When TiCdAg2S4 (I-4) is calculated with r²SCAN+rVV10, the density is 4.56 g/cm³, the energy above competing phases is 40 meV/atom and the cohesive energy is 3.88 eV/atom. We ran r²SCAN on Hg2Sb4O5Br4 (C2/c) and found that its density is 5.44 g/cm³, its energy above competing phases is 23 meV/atom and its cohesive energy is 3.09 eV/atom. When CdZrF6 (cadmium hexafluorozirconate) (Fm-3m) is calculated with r²SCAN, the volume is 18.9 Å³ per atom. We ran optB86b-vdW on defect chalcopyrite zinc indium selenide and found that its density is 5.35 g/cm³ and its energy above competing phases is -24 meV/atom. Experimentally, it has a density of 5.443 g/cm³ (tetragonal, calculated from measured lattice constants). When NeHg2SbF6 (P2/m) is calculated with r²SCAN+rVV10, for the best-conducting or the mean polarisation, the photon energy at which transitions between bands give an ε2 of 1 for the best-conducting or the mean polarisation is 4.90 eV and the energy of the lowest plasmon for the best-conducting or the mean polarisation is 3.23 eV. When Ge2MoSe2F4 (P-6m2) is calculated with HSE06, the calculated band gap is 1.44 eV. When KNb3O7 (Pmmm) is calculated with r²SCAN, the formation energy is -2.73 eV per atom. We ran r²SCAN+rVV10 on Sr2CaH6 (P-3m1) and found that its volume is 15.4 Å³ per atom. We ran r²SCAN on HfClF3 (P-1) and found that its electronic permittivity is 2.64. We ran r²SCAN+rVV10 on Hg5As2Br4 (I-4) and found that its magnetic moment is 0.00 μB per atom. When Al2RuRe4 (I4/mmm) is calculated with r²SCAN, the depth of absorption at 30.4 nm by TDDFT is 38.1 nm, the depth of absorption at 58.4 nm by TDDFT is 5.8 nm, the reflectance at 30.4 nm by TDDFT is 0.36 % and the reflectance at 58.4 nm by TDDFT is 31.3 %. When orthorhombic lanthanum tantalate is calculated with r²SCAN+rVV10, the density is 7.86 g/cm³, the energy above competing phases is -49 meV/atom and the cohesive energy is 7.56 eV/atom. When AuMgLi2 (F-43m) is calculated with r²SCAN, the magnetic moment is 0.00 μB per atom. When Rh6MgCa4Sb6 (Im-3m) is calculated with PBEsol, the mean linear thermal expansion at 300 K in the full quasi-harmonic approximation by PBEsol is 12.0 10⁻⁶/K and the share of the other modes' expansion at 300 K that stiffening modes cancel, by PBEsol is 0.0 %. When Ga2Mg2CaN4 (Cm) is calculated with HSE06, the calculated least direct gap is 2.87 eV. When Hg3Sb2Se6 (I-43m) is calculated with an optimally tuned hybrid (PBE-based, with a spin-orbit correction), the calculated excess of the least direct gap over the band gap, by the optimally tuned hybrid is 0.00 eV. When chalcopyrite CdGeP2 (I-42d) is calculated with an optimally tuned hybrid (PBE-based), the tuned share of exact exchange at short range is 19.5 % and the spread of the Wannier function that it's tuned on is 3.83 Å². We ran PBEsol with the coupling to phonons on CrB-type YGe and found that its Sommerfeld coefficient γ is 2.84 mJ/(mol K²). When CuDyOTe (P4/nmm) is calculated with HSE06 (remark: 4f levels left out), the calculated band gap is 2.15 eV. When Cd3Sc (P63/mmc) is calculated with r²SCAN, the phonon-limited resistivity at 300 K is 18.9 μΩ cm. We ran r²SCAN on Bi2Pb2CaSb2 (R-3m) and found that its magnetic moment is 0.00 μB per atom. We ran r²SCAN on Au2Ca (Fd-3m) and found that its magnetic moment is 0.00 μB per atom. When LaIn2I5 (P21/m) is calculated with r²SCAN+rVV10, the formation energy is -1.11 eV per atom. When H3ClI2 (Cmc21) is calculated with r²SCAN+rVV10, the formation energy is -0.19 eV per atom.